Calculated properties

iridium interstitial in amorphous Si2N2O, average of the lowest-energy sites of the cells
functional: DFT (r2SCAN)
remark: not checked against measurements; a learned potential made the glass; the guest binds to a flaw of the glass in some cells; inside a band
transition level above valence band (+3/+2): -1.06 eV
transition level above valence band (+2/+1): -0.12 eV

monoclinic HfO2, Ta_{Hf}–In_{Hf}, minimum-energy configuration at every charge state
functional: DD-r2SCAN
remark: not checked against measurements
transition level above valence band (0/-1): 5.22 eV
pressure coefficient of the transition level's height above the valence band (0/-1): 26 meV/GPa
pressure coefficient of the transition level's depth below the conduction band (0/-1): -18 meV/GPa

Nb on Pt's site in free-standing monolayer 1T-PtS2
functional: dielectric-dependent range-separated hybrid r2SCAN
remark: such values missed their lab check
transition level above valence band (+1/0): 1.49 eV
transition level below conduction band (+1/0): 1.67 eV
transition level relative to the vacuum level (+1/0): -5.78 eV
transition level above valence band (0/-1): 2.74 eV
transition level below conduction band (0/-1): 0.42 eV
transition level relative to the vacuum level (0/-1): -4.53 eV

excess Sc atom in a SiC:H dielectric with 42% H, average of the lowest-energy sites of the cells
functional: DD-PBE0 on r2SCAN geometries
remark: not checked against measurements; the glass is a bond-switching model; charge or spin leaves the guest in some cells
transition level above valence band (+1/0): 2.13 eV

monoclinic ZrO2 in P21/c, Au on Zr's site, net spin 0 μB at charge -1 and 1 μB at charge -2
functional: DD-r2SCAN
transition level above valence band (-1/-2): 3.61 eV
transition level below conduction band (-1/-2): 2.40 eV

InAlP2 in P-4m2, interstitial W
functional: r2SCAN with HSE06 band edges
remark: a lower state may be missing; spin-orbit coupling matters here, and is left out; less sure for a partly filled d or f shell; an unsure finite-size correction
transition level above valence band (+3/+2): 0.34 eV
transition level below conduction band (+3/+2): 1.93 eV

cubic ZnS, Cl_{S}
functional: DD-RSH-CAM
remark: this method missed its lab check
transition level above valence band (+1/-1): 3.97 eV
transition level below conduction band (+1/-1): 0.12 eV

Si2CN4 in Aea2, Cr_{i}
functional: r2SCAN with HSE06 band edges
remark: a lower state may be missing; less sure for a partly filled d or f shell; the host's gap may be too narrow
transition level above valence band (+1/0): 2.98 eV
transition level below conduction band (+1/0): 2.79 eV
transition level above valence band (0/-1): 3.77 eV
transition level below conduction band (0/-1): 2.00 eV

an extra Mn atom in hydrogenated amorphous silicon carbonitride (SiCN:H) with 39% H, mean over cells' lowest sites
functional: DD-PBE0 on r2SCAN geometries
remark: not checked against measurements; the glass is a bond-switching model; charge or spin leaves the guest in some cells; an electronic state is unsure; inside a band
transition level above valence band (+3/+2): -0.32 eV

gallium nitride (GaN), P_{N}–Ca_{Ga}, overall spin moment 0 μB when the defect charge is +3, 1 μB when it is +2, metastable arrangement when it is +3
functional: HISS
remark: it has rearranged away from the named sites; one charge is never the lowest (negative U); the same atoms are lower as another defect; this method missed its lab check
transition level above valence band (+3/+2): 0.35 eV
transition level below conduction band (+3/+2): 3.71 eV

zinc oxide (ZnO), Vac_{Zn}–N_{O}, overall spin moment 2 μB when the defect charge is +1, 1 μB when it is 0, metastable arrangement when it is +1
functional: DFT (r2SCAN)
remark: one charge is never the lowest (negative U); this method missed its lab check
transition level above valence band (+1/0): 0.93 eV
transition level below conduction band (+1/0): 0.32 eV

gallium arsenide (GaAs), O_{As}–Ga_{As}, minimum-energy configuration at every charge state
functional: hybrid DFT (HSE06)
transition level above valence band (0/-1): 0.50 eV
pressure coefficient of the transition level's height above the valence band (0/-1): -12 meV/GPa
pressure coefficient of the transition level's depth below the conduction band (0/-1): 130 meV/GPa

zinc-blende CdS, Rh_{Cd}
functional: DD-RSH-CAM
remark: less sure for a partly filled d or f shell
transition level above valence band (+1/0): 0.42 eV
transition level below conduction band (+1/0): 2.26 eV

rhombohedral perovskite AlLaO3, Hf_{Al}–Ca_{La}, minimum-energy configuration at every charge state
functional: HSEsol
remark: not checked against measurements
transition level above valence band (+1/0): 0.16 eV

cristobalite-like GeSe2 in I-42d, Cu on Ge's site
functional: hybrid DFT (HSE06)
remark: less sure for a partly filled d or f shell; the host's gap may be too narrow; this method missed its lab check
transition level above valence band (+1/0): 0.48 eV
transition level below conduction band (+1/0): 1.96 eV
transition level above valence band (0/-2): 1.16 eV
transition level below conduction band (0/-2): 1.29 eV

bixbyite In2O3, Ag_{In}, In site with 6 O ligands, mean bond length 2.19 Å, net spin moment 1 μB when the charge is +1 and 0 μB when it is 0, metastable geometry at charge +1
functional: DD-r2SCAN
transition level above valence band (+1/0): 1.11 eV
transition level below conduction band (+1/0): 2.41 eV